1. Ta2Sr4O9 (P-3c1): r2SCAN (remark: without LO-TO splitting) top optical phonon 755 cm⁻¹
2. Pt6MnZr (P4/mmm): r2SCAN mean ε2 of the transitions between bands from 800 to 2500 nm 28.8, mean absorption of a small sphere in water from 700 to 1350 nm 3.8 μm² per μm³, mean absorption of a small sphere in water from 400 to 700 nm 8.5 μm² per μm³
3. PbNi2Gd2 (Cmmm): r2SCAN largest atomic moment 7.09 μB, magnetisation 0.00 T, size of the spin polarisation at Fermi level 0.00 %, lead of parallel spins over the best other order -5 meV per magnetic atom
4. BaGeTeO6 (P-6c2): r2SCAN+rVV10 energy of formation -2.02 eV per atom
5. Sc2Ni2Cu (Immm): r2SCAN+rVV10 volume 15.1 Å³ per atom
6. Co4Zr3Ge2Si2 (Immm), gap: HSE06: Meep, on PBEsol mask's difference in best focus between two pitches 6.1 nm, contrast of the mask's dense lines 94.5 %
7. Pb5Se6 (C2/m): r2SCAN+rVV10 energy of formation -0.50 eV per atom
8. InAsS3 (Cmc21): HSEsol energy of formation -0.39 eV per atom
9. PuPb3 (Pm-3m): r2SCAN, with independent particles film's extinction coefficient k at 365 nm 3.15, film's refractive index n at 365 nm 1.63
10. MoNb5 (P4/mmm): r2SCAN+rVV10 calculated band gap 0.00 eV
11. Ba4OF6 (P42/nmc), temperature: 300, mass of: Ba, mass: 300.0: Boltzmann equation in r2SCAN, with Ba's mass set to 300 share of the lattice thermal conductivity that is tunnelling between modes at 300 K by the Boltzmann equation in r2SCAN, with one element's mass changed 6.23 %, share of the heat-carrying phonons' scattering that is by four-phonon collisions at 300 K by the Boltzmann equation in r2SCAN, with one element's mass changed 8.1 %, free path beyond which half of the heat is carried at 300 K by the Boltzmann equation in r2SCAN, with one element's mass changed 52.7 nm, lattice thermal conductivity along a at 300 K by the Boltzmann equation in r2SCAN, with one element's mass changed 4.02 W/(m K), lattice thermal conductivity along b at 300 K by the Boltzmann equation in r2SCAN, with one element's mass changed 4.02 W/(m K), lattice thermal conductivity along c at 300 K by the Boltzmann equation in r2SCAN, with one element's mass changed 3.61 W/(m K)
12. olivine CoMgSiO4: r2SCAN+U (remark: without scattering by spins) lattice thermal conductivity along a at 300 K by the Boltzmann equation in r2SCAN+U 4.58 W/(m K), lattice thermal conductivity along b at 300 K by the Boltzmann equation in r2SCAN+U 7.84 W/(m K), lattice thermal conductivity along c at 300 K by the Boltzmann equation in r2SCAN+U 8.22 W/(m K), lattice thermal conductivity in its best direction at 300 K by the Boltzmann equation in r2SCAN+U 8.22 W/(m K), mean lattice thermal conductivity with one isotope of each element at 300 K by the Boltzmann equation in r2SCAN+U 6.96 W/(m K)